DFT results

Al1 N1 Ti2 [R3m] by PBEsol+SOC → N(E) within ~0.2 eV of E_F 0.473 states/eV per atom, avg. Fermi velocity v_F 3.443 10⁵ m/s
Au3 Ta1 [Pmmm] by r2SCAN meta-GGA → N(E) within ~0.2 eV of E_F 0.555 states/eV per atom, avg. Fermi velocity v_F 5.497 10⁵ m/s, polarization-averaged intraband plasma energy 5.640 eV, ρ × λ (directional average) 10.66 10⁻¹⁶ Ω m², total-energy difference E − E_P4/mmm 71.66 meV per atom
In3 Ir2 Sc3 [P-62m], at the lattice parameters of Ti3Ir2In3 by HSE06 hybrid DFT → N(E) within ~0.2 eV of E_F 0.558 states/eV per atom
Ti3Cu [Fm-3m] by DFT (PBEsol) → N(E) within ~0.2 eV of E_F 1.572 states/eV per atom, avg. Fermi velocity v_F 1.964 10⁵ m/s, spin polarization around the Fermi energy -8.31 %, G_VRH 25.36 GPa, VRH Young's modulus 70.86 GPa, second-order elastic constant C11 123.0 GPa
ordered TaW0.5Mo0.5P2 [P3m1] by WC → N(E) within ~0.2 eV of E_F 0.428 states/eV per atom
BaSrCu2 [P4/mmm], on the lattice of BaSrZn2 by DFT-LDA → N(E) within ~0.2 eV of E_F 0.762 states/eV per atom, avg. Fermi velocity v_F 4.536 10⁵ m/s
Al4 As1 N1 Sb2 [R3m] by DFT-LDA → N(E) within ~0.2 eV of E_F 0.114 states/eV per atom
Ba2 Ru1 Se6 Sr1 [I4/m] by optB86b-vdW → N(E) within ~0.2 eV of E_F 0.669 states/eV per atom, spin polarization around the Fermi energy -26.32 %, maximum site-projected spin moment 0.394 μ_B
Cr2 W1 [Fd-3m] by DFT (PBEsol) → N(E) within ~0.2 eV of E_F 1.522 states/eV per atom
Al2 Au1 Pt2 Ru1 [P-4m2] by mBEEF → N(E) within ~0.2 eV of E_F 0.579 states/eV per atom
Al1 Ti1 [P-6m2] by r2SCAN meta-GGA → N(E) within ~0.2 eV of E_F 1.178 states/eV per atom, avg. Fermi velocity v_F 3.124 10⁵ m/s
TaIr [Cmmm] by r2SCAN meta-GGA → N(E) within ~0.2 eV of E_F 0.699 states/eV per atom, avg. Fermi velocity v_F 4.899 10⁵ m/s
Al5 Cu1 Nb1 Ti1 [P4/mmm] by r2SCAN meta-GGA → N(E) within ~0.2 eV of E_F 0.685 states/eV per atom
VRuPt2 [P4/mmm], on the lattice of VFePt2 by r²SCAN+rVV10 → N(E) within ~0.2 eV of E_F 0.974 states/eV per atom, avg. Fermi velocity v_F 3.122 10⁵ m/s
In1 La1 Sc1 Sn1 [F-43m] by DFT-LDA → N(E) within ~0.2 eV of E_F 1.042 states/eV per atom, avg. Fermi velocity v_F 3.196 10⁵ m/s
Au1 C2 Si1 V4 [P-6m2] by HISS → N(E) within ~0.2 eV of E_F 0.304 states/eV per atom
B1 Pd1 [Cmcm], at the lattice parameters of NiB by r²SCAN-L → N(E) within ~0.2 eV of E_F 0.217 states/eV per atom, avg. Fermi velocity v_F 7.114 10⁵ m/s
Au2 Ru1 Ti1 [P4/mmm] by r2SCAN meta-GGA → N(E) within ~0.2 eV of E_F 0.371 states/eV per atom, avg. Fermi velocity v_F 2.513 10⁵ m/s, polarization-averaged intraband plasma energy 2.320 eV, basal-plane Drude plasma energy ħω_p 2.085 eV, bare c-axis plasma frequency ω_p,c 2.730 eV, ρ × λ (directional average) 43.84 10⁻¹⁶ Ω m²
Ni2 Pd1 S4 [Cmmm], at 12 GPa by DFT-LDA → N(E) within ~0.2 eV of E_F 0.583 states/eV per atom
Au1 Ca1 La1 Ni1 [Amm2] by optB88-vdW → N(E) within ~0.2 eV of E_F 0.720 states/eV per atom, avg. Fermi velocity v_F 3.832 10⁵ m/s
TiP-type ZrAs [P63/mmc] by optPBE-vdW → N(E) within ~0.2 eV of E_F 0.346 states/eV per atom
LaCoP [I41md], -1.6% biaxial strain in the (001) plane by r2SCAN meta-GGA → N(E) within ~0.2 eV of E_F 0.925 states/eV per atom, strain energy per atom 5.401 meV per atom, average in-plane normal stress (+ tensile, − compressive) -3.055 GPa
As2 Au1 Ge1 [C2/m] by DFT-LDA → N(E) within ~0.2 eV of E_F 0.335 states/eV per atom, avg. Fermi velocity v_F 8.977 10⁵ m/s
Pt1 Ru1 Sc1 Zr1 [F-43m] by WC → N(E) within ~0.2 eV of E_F 0.750 states/eV per atom, avg. Fermi velocity v_F 4.455 10⁵ m/s
VIrCo [P63/mmc], +1.5% biaxial strain in the (0001) plane by SG4 → N(E) within ~0.2 eV of E_F 0.709 states/eV per atom, strain energy per atom 10.90 meV per atom, average in-plane normal stress (+ tensile, − compressive) 9.450 GPa
In1 Ni1 Pd1 Sn2 [P3m1] by HSE06 hybrid DFT → N(E) within ~0.2 eV of E_F 0.356 states/eV per atom
Mn1 Nb1 Te4 [P2/m] by r²SCAN+rVV10 → N(E) within ~0.2 eV of E_F 0.381 states/eV per atom, spin polarization around the Fermi energy 57.79 %, maximum site-projected spin moment 3.910 μ_B
Ba2 In1 Si1 Zn2 [P-6m2] by LAK → N(E) within ~0.2 eV of E_F 0.473 states/eV per atom
Ag2 Pd1 Y3 [P4/mmm] by HSE06 hybrid DFT → N(E) within ~0.2 eV of E_F 0.633 states/eV per atom
Ag1 Pt1 Ti1 [P4/nmm] by N12 → N(E) within ~0.2 eV of E_F 0.490 states/eV per atom
C1 Si1 Ta1 Ti1 [Pmm2] by DFT-LDA → N(E) within ~0.2 eV of E_F 0.567 states/eV per atom
SnGe [P63mc], +1% uniaxial strain along [0001], other dimensions held by mBEEF → N(E) within ~0.2 eV of E_F 0.022 states/eV per atom